## In4AlGa3N7As (Pm)
PET-MAD-S 1.6 (machine-learned potential) results
remark: without LO-TO splitting
highest optical phonon frequency at Γ: 704 cm⁻¹

## ordered Mg0.25Zn0.75O (I-42m, no. 121)
GGA-PBEsol results
cell volume per atom: 12 Å³ per atom